Compound & Space group & Method & Remark & Formation energy from the elements [eV/atom] \\
\hline
BiAsTe3 & P21/m & SevenNet-l3i5 (machine-learned potential) & - & -0.10 \\
Pb2Si5Ge3O18 & Pm & r²SCAN & - & -2.37 \\
Ga5P2AsSb2 & Imm2 & r²SCAN & - & -0.33 \\
Sc2In2GaN5 & C2/m & PET-OMat-S+D3(BJ) (machine-learned potential) & - & -0.79 \\
Ca2Cs2H2ClF3 & Fmmm & PET-MAD-S 1.6 (machine-learned potential) & - & -2.46 \\
Cu2Ni12PtAl & I4/mmm & MACE-MPA-0 (machine-learned potential) & - & -0.10 \\
AuAsSe & Pca21 & LDA & doubtful: it includes the strain energy of another functional's geometry & 0.07 \\
Pb4SeS2 & C2/m & PBEsol & - & -0.36 \\
BaAl2Po4 & I422 & LDA & - & -0.63 \\
TaRhNiCu & I-4m2 & WC & doubtful: it includes the strain energy of another functional's geometry & -0.36 \\
HfAg2Cl6 & P-31m & rVV10 & - & -1.38 \\
Sn6PtFeSr2 & Amm2 & LDA & doubtful: it includes the strain energy of another functional's geometry & -0.48 \\